Calculated properties

Ti substituting for Co at the coincidence interface of Si-terminated CoSi<sub>2</sub>(111) with N-terminated WC-type TaN(0001), Co replaced by a solute atom 0.3 Å from the interface, coverage one solute per 0.86 nm², 7 and 12 surface cells matched, relative rotation 10.9°, TaN strained -2.2% and -2.2% by DFT (r2SCAN) (remark: not checked against measurements; an idealized interface, with no sites tried inside the TaN; a lower structure may exist; the clean interface may be only metastable; the solute relaxes over 1 Å off that site) -> segregation energy from its most stable form, off the lattice sites beside an empty Co site, in bulk CoSi2 (negative if bound) -2.65 eV